At the HSE06-D3(BJ)//r²SCAN+rVV10 with a ωB97M-V cluster correction level, the reaction O-SiH3* + H → O-SiH2* + H2 (hydrogen abstraction by a radical; following O-H* + SiH3(NiPr2) → O-SiH3* + HNiPr2; the grafted Si is bonded to one O of the surface) on α-cristobalite SiO2(101) with 4.9 single silanols per nm² (1.63 nm² cell) (remark: not checked against measurements) shows an activation barrier (from the adsorbed state) of 0.06 eV, a transition-state energy (relative to the separated reactants) of 0.05 eV, a reverse barrier (from the adsorbed products) of 0.58 eV and an overall barrier (largest rise from any state to a later one, desorption included) of 0.08 eV.
According to r²SCAN + Boltzmann transport with a constant mean free path, Pd3Bi2S2 (C2/m) (r2SCAN structure, axes c < b < a) (remark: this method missed its lab check; the bands' parts of the mean Hall coefficient nearly cancel, so unequal scattering could change even its sign; so anisotropic that a polycrystal's value can lie far from the mean) has an ordinary weak-field Hall coefficient at 295 K (negative if electron-like) (averaged over directions) of 1.36 ×10⁻¹⁰ m³/C.
At the r²SCAN+rVV10//rev-vdW-DF2 level, HCO* → CH* + O* on Si-precovered Co/Si-terminated CoSi(100) (13.7 Si/nm²) (1.17 nm² surface supercell) (remark: the same calculation in rev-vdW-DF2 missed its lab check on clean surfaces' barriers; the barrier may be far too high, as the path may not begin at the reactant's lowest pose; the slab's lower magnetic state isn't used; the clean surface's value is doubtful) shows an energy of the transition state less that on the clean surface, both relative to the gas of 0.03 eV.
According to HSE, alpha-NiAs2 (r2SCAN-relaxed structure, a < b < c) has a mean Fermi velocity of 4.53 ×10⁵ m/s.